First-principles data

Formula; Space group; Case; Method; Result
tetragonal CoCu2Ti (110) surface; P4mm; t_film = 8.6 Å; MACE-MPA-0 (machine-learned potential); surface energy 1.58 J/m2
Ge2Si; Cmcm; (001) surface, 6.6 Å film, hydrogen-capped; PBE; surface energy relative to the bulk and H2 molecules 0.222 J/m²